DFT results

LiSc2NbO6 (space group R3) by HSE06 hybrid DFT -> lattice constant a 5.272 Å, lattice constant c 14.41 Å
Fe5CoGe6 (space group P2/m) by r2SCAN meta-GGA (remark: doubtful: the cell may not be fully relaxed) -> lattice constant a 5.019 Å, lattice constant b 4.035 Å, lattice constant c 8.483 Å
Hf2TaIr (space group P4/mmm) by r2SCAN meta-GGA -> lattice constant a 3.267 Å, lattice constant c 6.952 Å
Mg6Rh2Pd (space group P-3m1), Ag atom occupying a Mg lattice site (Ag_Mg) (next to 3 Mg, 1 Pd and 3 Rh), 1 in 24 by r2SCAN meta-GGA -> lattice constant a 4.529 Å, lattice constant c 8.421 Å, mean distance from the doped site to its 7 nearest neighbours 2.743 Å, change in volume per atom -0.578 %
Fe2CoNi4 (space group R3m) by DFT (PBEsol) -> lattice constant a 2.458 Å, lattice constant c 42.49 Å, density 9.083 g/cm³, mean distance to the nearest neighbour 2.458 Å, shortest distance between two atoms 2.458 Å
ScTl2SbTe4 (space group P2/m), Pb atom occupying a Sb lattice site (Pb_Sb), 1 in 4 by r2SCAN meta-GGA -> lattice constant a 7.679 Å, lattice constant b 4.366 Å, lattice constant c 8.299 Å, mean distance from the doped site to its 6 nearest neighbours 3.193 Å, change in volume per atom -0.149 %
ScCu4Al (space group F-43m), Zn atom occupying an Al lattice site (Zn_Al), 1 in 4 by r2SCAN meta-GGA -> lattice constant a 6.886 Å, mean distance from the doped site to its 16 nearest neighbours 2.879 Å, change in volume per atom -0.273 %
Ta4AlC3 MAX phase, La atom occupying a Ta lattice site (La_Ta) (6-fold site), 12.5% La by r2SCAN meta-GGA -> lattice constant a 3.157 Å, lattice constant c 25.12 Å, mean distance from the doped site to its 6 nearest neighbours 2.661 Å, change in volume per atom 6.181 %
AgCu6 (space group R-3) by r2SCAN meta-GGA -> lattice constant a 6.850 Å, lattice constant c 6.363 Å
WMo2S6, two-dimensional crystal by r2SCAN meta-GGA -> lattice constant a 5.515 Å, height between the outermost atoms 3.108 Å
tetragonal diplatinum silicide, Sb atom occupying a Pt lattice site (Sb_Pt), 1 in 16 by r2SCAN meta-GGA -> lattice constant a 3.969 Å, lattice constant c 6.054 Å, mean distance from the doped site to its 10 nearest neighbours 2.783 Å, change in volume per atom 2.889 %
potassium magnesium chloride (space group P4/mbm), Se atom occupying a Cl lattice site (Se_Cl) (4-fold site), 1 in 24 by HSE06 hybrid DFT -> lattice constant a 6.968 Å, lattice constant c 5.097 Å, mean distance from the doped site to its 2 nearest neighbours 2.621 Å, change in volume per atom 1.159 %
CsGaS3 (space group P21/c), Ge substituting for Ga, 1 in 8 by r2SCAN meta-GGA -> lattice constant a 7.670 Å, lattice constant b 12.62 Å, lattice constant c 6.501 Å, mean distance from the doped site to its 4 nearest neighbours 2.399 Å, change in volume per atom 0.669 %
Ti4Ru5Si (space group P4/mmm) by r2SCAN meta-GGA -> lattice constant a 3.041 Å, lattice constant c 15.12 Å, density 8.609 g/cm³, mean distance to the nearest neighbour 2.618 Å, shortest distance between two atoms 2.566 Å
Sr6Au9Ag3Al10Cd2 (space group P2), close pair by r2SCAN meta-GGA -> lattice constant a 6.318 Å, lattice constant b 10.79 Å, lattice constant c 10.17 Å, shortest distance between the two Cd atoms 4.048 Å
Ge5Si3 (space group P-4m2), P atom occupying a Ge lattice site (P_Ge) (site 3 of 3), 1 in 20 by r2SCAN meta-GGA -> lattice constant a 3.960 Å, lattice constant c 11.01 Å, mean distance from the doped site to its 4 nearest neighbours 2.406 Å, change in volume per atom -0.655 %